DFT results

We ran DD-PBE0 on HSE06 geometries on a Mg–Mg defect pair (Mg_Si–Mg_Si) in 4H-silicon carbide (4H polytype, charge +1, spin 5/2, on the hexagonal site of Si and the quasi-cubic site of Si, about Cs symmetry, nucleus: Si with 4 C at 1.84 to 1.88 Å, 3.89 Å from the atom with the most spin, mean of 2 alike) (remark: the isotropic part lacks core polarization) and found that its ²⁹Si a_iso is 9.29 MHz and its ²⁹Si anisotropic hyperfine parameter b (with A∥ = a + 2b) is -0.19 MHz.